First-principles data

crystal & symmetry & case & functional & remark & result \\
\hline
(2×1)-reconstructed Ge(100) with each dimer atom capped by a single H compared with amorphous SiO₂ bearing 4.1 OH/nm² & - & initial uptake of PCl3 with no inhibitor, at 10 Pa precursor & transition-state theory on optB88-vdW//r2SCAN+rVV10 (no better than guessing on published processes) & r2SCAN+rVV10 missed its lab check on sticking probabilities; first steps on ideal surfaces, not a film's selectivity; one patch of a glass that a learned potential made; the limits are for a further step that takes 1 s or no time; the slab has a lower form; this approach missed its lab check on selectivity; uptake on H-terminated Ge may be too low & log10 relative uptake rate (H-terminated Ge vs. SiO₂, 400 °C, lower limit) -7.1; log10 relative uptake rate (H-terminated Ge vs. SiO₂, 500 °C, lower limit) -7.8; log10 relative uptake rate (H-terminated Ge vs. SiO₂, 600 °C, lower limit) -8.4; upper limit on the base-10 logarithm of the ratio of precursor uptake rates on hydrogen-passivated germanium versus SiO₂ at 400 °C 0.7; upper limit on the base-10 logarithm of the ratio of precursor uptake rates on hydrogen-passivated germanium versus SiO₂ at 500 °C 0.6; upper limit on the base-10 logarithm of the ratio of precursor uptake rates on hydrogen-passivated germanium versus SiO₂ at 600 °C 0.6 \\
bare NiAl(110) surface & - & surface Al atom (bonded to 6 Ni and 3 Al, and to O of the adsorbate; 0.1 Å above the adsorbate-free surface's top heavy atom) beside reacted W(CO)6 (split into C5O5W (on Al and Ni) and CO (on Ni)), θ = 1.08 nm⁻² & RPBE ΔSCF on r2SCAN+rVV10 geometries & its lab check passed, but had no case like this; its calibration, in a metal, may not carry over; other products may be lower & Al 2p3/2 core-level binding energy relative to E_F (calibrated against one experimental peak) 72.96 eV \\
gas-phase ion-pair formation e⁻ + GeCl2(OtBu) → GeCl2⁻ + OtBu⁺ (rearranged) + e⁻ & - & - & PBE0-D3(BJ)//ωB97X-D3(BJ) & not checked against measurements & minimum energy thermochemically required for the reaction at 0 K 6.16 eV \\
(1̄11) surface of monoclinic HfO₂, bare at first, after ligand exchange of 1.5 O per nm² at a ratio of 2 Cl per O & - & removal of one surface atom as HfCl4(g), 1.31 nm² supercell & rev-vdW-DF2//r2SCAN+rVV10 & not checked against measurements; an upper bound & E_removal (easiest site found, any ligands from the surface) 7.37 eV \\
a-HfF₄ & - & reaction Hf* + 4 F* + TMEDA(g) → Hf vacancy + HfF4(TMEDA)(g) (TMEDA = tetramethylethylenediamine) at a top Hf atom (originally bonded to 6 F), 1.39 nm² supercell & HSE06-D3(BJ)//r2SCAN+rVV10 & not checked against measurements; one site of one small amorphous model & total reaction energy per atom removed 0.80 eV \\
PH3 adsorbed on Ru(0001), with a full layer of H in fcc hollows & - & coverage 0.99 per nm², intact & r2SCAN+rVV10 & - & surface distortion energy 0.52 eV; adsorbate deformation energy 0.09 eV; interaction energy of adsorbate and substrate frozen in their adsorbed geometries -1.25 eV; nonlocal vdW term of the adsorption energy -0.23 eV; ΔZPVE upon adsorption 0.12 eV; maximum harmonic frequency of the adsorbate 2426 cm⁻¹ \\
gas-phase ligand-exchange reaction AlH(CH₃)₂ + SiH₂I₂ → AlH(CH₃)I + SiH₂ICH₃ & - & - & r2SCAN-D4//ωB97X-D3(BJ) & not checked against measurements & enthalpy change from reactants to products at 298 K -86.0 kJ mol⁻¹ \\
(0001) face of 4H-SiC with a single OH on every outermost silicon & - & MoF6 adsorbed, surface cell area 0.98 nm² & rev-vdW-DF2//r2SCAN+rVV10 & not checked against measurements; an electron probably moves on adsorption; on the hexagonally stacked one of this polytype's two terraces & molecular adsorption energy (negative if bound) -0.25 eV \\
WN & Pm-3m & dissolved Ag, rich limits set by the pure elements or spontaneous vacancies, ignoring other compounds & optB86b-vdW on r2SCAN geometries & not checked against measurements & activation energy for interstitial diffusion at equilibrium under W-rich conditions, referenced to the most stable site 4.28 eV; activation energy for interstitial diffusion at equilibrium under N-rich conditions, referenced to the most stable site 5.06 eV \\
(101) face of low cristobalite (SiO₂), initially with 4.9 surface F atoms/nm², following HF uptake of 0.6 molecules/nm² & - & 1.63 nm² supercell & r2SCAN+rVV10 & a rebuilt layer, which a real surface needn't reach & no. of broken back bonds (whole cell) 1 \\
sapphire (alumina) & - & interstitial Ar & hybrid DFT (HSE06) & this charge state isn't settled & d_min(Ar–Al), q = +3 2.14 Å; d_min(Ar–O), q = 0 2.16 Å; d_min(Ar–Al), q = -2 2.03 Å \\
Rh-on-Rh(111) thermal ALD (precursor: Rh(acac)(CO)₂, first co-reactant: CH₃CH₂I, second co-reactant: H₂) & - & doses: 10 Pa for 2 s then 100 Pa for 10 s then 100 Pa for 10 s, with 5 s purges, acac: acetylacetonate & a mean-field microkinetic model on r2SCAN+rVV10//rev-vdW-DF2 (worse than guessing on published processes) & this model missed its lab check; the model has no sink for the precursor's carbon, so any that stays limits growth; saturation is unsure, as dense layers rebuild the surface; the slab's lower magnetic state isn't used & bottom of the ALD process temperature window, scan of 50–400 °C 175 °C \\
B-niobium pentoxide & #15 & H replacing O, 8f site coordinated to 2 Nb atoms, average bond length 1.94 Å, growth conditions giving the lowest formation energy, with H and O chemical potentials of -0.71 and -3.19 eV referenced to the elemental phases & r2SCAN with HSE06 band edges & not checked against measurements & E_f(q = +1, E_F = E_VBM) -1.61 eV; formation energy with the Fermi level at midgap 0.42 eV \\
ZrI2 adsorbed on Si-terminated ZrSi2(021) (axes c < a < b) & - & - & optB88-vdW//rev-vdW-DF2 & the same calculation in rev-vdW-DF2 missed its lab check & E_form (ref. Zr(s), HI(g), H₂(g)) -4.74 eV \\
amorphous SiO₂ (OH/Si = 1/6, modeled as Si₃₆O₇₅H₆) & - & reaction Si-O + H2O → Si-OH + H-O of one molecule with one Si-O bond, at a typical Si–O–Si linkage of 131°, breaking bond 1.62 Å, target Si bonded to 4 O, leaving O to 2 Si & PBE0-D3(BJ) on r2SCAN+rVV10 geometries & not checked against measurements; the glass is a bond-switching model & insertion energy of the intact molecule from the gas phase to a site beside the bond in the empty glass -0.19 eV \\
one H2O molecule on free-standing monolayer 1H-WS2 with two S vacancies, one in each face and as close as they can be & - & - & r2SCAN+rVV10 & r2SCAN+rVV10 missed its lab check on the few such cases measured; one such state, which may not be the lowest & energy relative to the free gas (dissociated and chemisorbed) -1.33 eV \\
hexagonal 2H-MoS₂ (P63/mmc) with Mo sites 4.17% occupied by Nb (7.7×10²⁰ dopants/cm³) & - & layered bulk, periodic dopants (q = 0), undoped r2SCAN+rVV10 cell, w/o SOC & TASK on r2SCAN+rVV10 geometries & the same calculation in HSE06 missed its lab check & optical (conductivity) effective mass of holes 0.847 m_e; unscreened plasma energy ħω_p 1.12 eV \\
glassy SiO_x at x = 1.75 (Si₄₀O₇₀ structural model) & - & reaction Si-Si + HF → Si-F + H-Si of one molecule with one Si-Si bond, at one 2.35 Å bond picked for a low product, with the attacked Si bonded to 3 O and 1 Si, and the leaving Si to 3 O and 1 Si at angles of 106°, 111° and 113° to the bond & rev-vdW-DF2 on r2SCAN+rVV10 geometries & not checked against measurements; the glass is a bond-switching model & insertion energy of the intact molecule from the gas phase to a site beside the bond in the empty glass -0.42 eV \\
2H-tungsten diselenide & #194 & interstitial N & DD-RSH-CAM & a lower state may be missing; this method missed its lab check & max. stable charge state q 1 e; lowest stable defect charge state -1 e \\
Mo₃B₂ & #127 & - & DFT (r2SCAN) & not checked against measurements & λ_e-ph 0.679; electron–phonon transport coupling parameter λ_tr for current along a 0.675; λ_tr along the c axis 0.706; ω_ln (log-averaged phonon frequency) 26.5 meV \\
Zr-substituted perovskite SrTiO₃ (1 Zr on Ti sites per 4 formula units) & - & pseudomorphic (001) film on SrVO₃, P4 phase, pseudocubic frame with a ≤ b & DFT-PBEsol & not checked against measurements; for one orientation of the dopants & unit cell parameter a 3.811 Å; b-axis lattice constant 3.811 Å; lattice constant c 4.096 Å; V/Z 59.47 Å³; mean angle subtended at a shared anion by adjacent octahedral cations 165.1 deg \\
gas-phase dissociative electron attachment e⁻ + Ti(CH2SiMe3)Cl3 → Ti(CH2SiMe3)Cl2⁻ + Cl & - & - & PBE0-D3(BJ)//ωB97X-D3(BJ) & not checked against measurements & minimum energy thermochemically required for the reaction at 0 K 2.53 eV \\
ZrO₂:Sc (Pca2₁, 6.25% cation-site substitution, 1.56% of O sites vacant for charge balance) & - & single-domain (111) epitaxial film at +1% in-plane biaxial strain, single Zr₃₀Sc₂O₆₃ SQS, 1 ∥ long axis, 3 ∥ polarization defined relative to the fluorite phase & DFT (LDA) & not checked against measurements & piezoelectric tensor component e33 -1.34 C/m2; piezoelectric tensor component e31 -1.06 C/m2; piezoelectric tensor component e32 -1.58 C/m2; piezoelectric tensor component e15 -0.15 C/m2; piezoelectric tensor component e24 0.82 C/m2 \\
β-Ga2O3 (C2/m) with Sn on 1.67% of the Ga sites (6.3×10²⁰ cm⁻³) & - & periodic array of neutral dopants, site beside 6 O, at the undoped r2SCAN lattice, site symmetry m & DFT (r2SCAN) & not checked against measurements & Δ(E_F − E_CBM) on switching on spin-orbit coupling for the pristine host in the rigid-band approximation (RBA) at the same n-type carrier density 0.000 eV \\